First-principles data

* gas-phase reaction SeMe(OSiMe3) → SeMe + OSiMe3: a collision-limit estimate on ωB97M-V//PBE0-D3(BJ) (remark: not checked against measurements) log10 of the upper limit to the high-pressure-limit rate constant (s⁻¹) at 200 °C -11.1, log10 of the upper limit to the high-pressure-limit rate constant (s⁻¹) at 300 °C -5.9, log10 of the upper limit to the high-pressure-limit rate constant (s⁻¹) at 400 °C -2.2
* gas-phase reaction Fe(CO)4(NH3) → Fe(CO)3(NH3) + CO: a collision-limit estimate on CCSD(T)//PBE0-D3(BJ) (remark: not checked against measurements; a ground state's spin is unsure; the program warned about an electronic state; a large T1 diagnostic) log10 of the upper limit to the high-pressure-limit rate constant (s⁻¹) at 200 °C 4.8, log10 of the upper limit to the high-pressure-limit rate constant (s⁻¹) at 300 °C 7.3, log10 of the upper limit to the high-pressure-limit rate constant (s⁻¹) at 400 °C 9.1
* gas-phase reaction SbH2(OMe) → SbH2 + OMe: a collision-limit estimate on ωB97M(2)//PBE0-D3(BJ) (remark: not checked against measurements) log10 of the upper limit to the high-pressure-limit rate constant (s⁻¹) at 200 °C -12.0, log10 of the upper limit to the high-pressure-limit rate constant (s⁻¹) at 300 °C -6.8, log10 of the upper limit to the high-pressure-limit rate constant (s⁻¹) at 400 °C -3.1
* gas-phase reaction Zr(vinyl)(NMe2)3 → Zr(NMe2)3 + vinyl: a collision-limit estimate on ωB97M(2)//PBE0-D3(BJ) (remark: not checked against measurements) log10 of the upper limit to the high-pressure-limit rate constant (s⁻¹) at 200 °C -20.0, log10 of the upper limit to the high-pressure-limit rate constant (s⁻¹) at 300 °C -13.3, log10 of the upper limit to the high-pressure-limit rate constant (s⁻¹) at 400 °C -8.5
* gas-phase reaction YCp2(NCO) → YCp2 + NCO: a collision-limit estimate on ωB97M-V//PBE0-D3(BJ) (remark: not checked against measurements) log10 of the upper limit to the high-pressure-limit rate constant (s⁻¹) at 200 °C -41.1, log10 of the upper limit to the high-pressure-limit rate constant (s⁻¹) at 300 °C -30.7, log10 of the upper limit to the high-pressure-limit rate constant (s⁻¹) at 400 °C -23.4
* gas-phase reaction Hf(NMe2)3(Me-amd) → Hf(NMe2)2(Me-amd) + NMe2, Me-amd: N,N'-dimethylacetamidinato: a collision-limit estimate on PBE0-D3(BJ) (remark: not checked against measurements) log10 of the upper limit to the high-pressure-limit rate constant (s⁻¹) at 200 °C -20.2, log10 of the upper limit to the high-pressure-limit rate constant (s⁻¹) at 300 °C -13.2, log10 of the upper limit to the high-pressure-limit rate constant (s⁻¹) at 400 °C -8.2
* the gas-phase reaction CrO2(NEtMe)2 → CrO2(NEtMe) + NEtMe: a collision-limit estimate on ωB97M(2)//PBE0-D3(BJ) (remark: not checked against measurements; far from the other functionals) log10 of the upper limit to the high-pressure-limit rate constant (s⁻¹) at 200 °C -11.2, log10 of the upper limit to the high-pressure-limit rate constant (s⁻¹) at 300 °C -5.7, log10 of the upper limit to the high-pressure-limit rate constant (s⁻¹) at 400 °C -1.8
* gas-phase reaction WF6(NH2Me) → WF6 + MeNH2: a collision-limit estimate on CCSD(T)//PBE0-D3(BJ) (remark: not checked against measurements) log10 of the upper limit to the high-pressure-limit rate constant (s⁻¹) at 200 °C 11.8, log10 of the upper limit to the high-pressure-limit rate constant (s⁻¹) at 300 °C 12.9
* gas-phase reaction [Sc(NMe2)3]2 → 2 Sc(NMe2)3: a collision-limit estimate on ωB97M(2)//PBE0-D3(BJ) (remark: not checked against measurements) log10 of the upper limit to the high-pressure-limit rate constant (s⁻¹) at 200 °C -9.5, log10 of the upper limit to the high-pressure-limit rate constant (s⁻¹) at 300 °C -4.5, log10 of the upper limit to the high-pressure-limit rate constant (s⁻¹) at 400 °C -1.0
* gas-phase reaction Cr(CO)5(PH3) → Cr(CO)5 + PH3: a collision-limit estimate on ωB97M-V//PBE0-D3(BJ) (remark: not checked against measurements) log10 of the upper limit to the high-pressure-limit rate constant (s⁻¹) at 200 °C 3.0, log10 of the upper limit to the high-pressure-limit rate constant (s⁻¹) at 300 °C 5.6, log10 of the upper limit to the high-pressure-limit rate constant (s⁻¹) at 400 °C 7.5
* gas-phase reaction TiCp2(OMe)2 → TiCp2(OMe) + OMe: a collision-limit estimate on PBE0-D3(BJ) (remark: not checked against measurements) log10 of the upper limit to the high-pressure-limit rate constant (s⁻¹) at 200 °C -8.5, log10 of the upper limit to the high-pressure-limit rate constant (s⁻¹) at 300 °C -3.6, log10 of the upper limit to the high-pressure-limit rate constant (s⁻¹) at 400 °C -0.2
* gas-phase reaction B(CH2SiMe3)Cl2 → BCl2 + CH2SiMe3: a collision-limit estimate on PBE0-D3(BJ) (remark: not checked against measurements) log10 of the upper limit to the high-pressure-limit rate constant (s⁻¹) at 200 °C -28.5, log10 of the upper limit to the high-pressure-limit rate constant (s⁻¹) at 300 °C -20.0, log10 of the upper limit to the high-pressure-limit rate constant (s⁻¹) at 400 °C -14.0
* the gas-phase reaction SnCl3(NEt2) → SnCl3 + NEt2: a collision-limit estimate on PBE0-D3(BJ) (remark: not checked against measurements) log10 of the upper limit to the high-pressure-limit rate constant (s⁻¹) at 200 °C -5.7, log10 of the upper limit to the high-pressure-limit rate constant (s⁻¹) at 300 °C -1.3, log10 of the upper limit to the high-pressure-limit rate constant (s⁻¹) at 400 °C 1.8
* gas-phase reaction PMe2(OH) → PMe2 + OH: a collision-limit estimate on r2SCAN-D4//PBE0-D3(BJ) (remark: not checked against measurements) log10 of the upper limit to the high-pressure-limit rate constant (s⁻¹) at 200 °C -24.3, log10 of the upper limit to the high-pressure-limit rate constant (s⁻¹) at 300 °C -16.9, log10 of the upper limit to the high-pressure-limit rate constant (s⁻¹) at 400 °C -11.7
* gas-phase reaction SiCl → Si + Cl: a collision-limit estimate on r2SCAN-D4//PBE0-D3(BJ) (remark: not checked against measurements) log10 of the upper limit to the high-pressure-limit rate constant (s⁻¹) at 200 °C -32.7, log10 of the upper limit to the high-pressure-limit rate constant (s⁻¹) at 300 °C -24.4, log10 of the upper limit to the high-pressure-limit rate constant (s⁻¹) at 400 °C -18.5
* the gas-phase reaction WCl5(thf) → WCl5 + THF, thf: tetrahydrofuran: a collision-limit estimate on r2SCAN-D4//PBE0-D3(BJ) (remark: not checked against measurements; spin-orbit coupling is treated only roughly) log10 of the upper limit to the high-pressure-limit rate constant (s⁻¹) at 200 °C 8.4, log10 of the upper limit to the high-pressure-limit rate constant (s⁻¹) at 300 °C 10.2, log10 of the upper limit to the high-pressure-limit rate constant (s⁻¹) at 400 °C 11.4